Simulation summary

InGaBAlSb4 (Pm, no. 6); HSE12s; cell volume per atom: 27.4 Å3/atom
GaTi4C2Se (P-6m2, no. 187); r2SCAN-L; cell volume per atom: 13.6 Å3/atom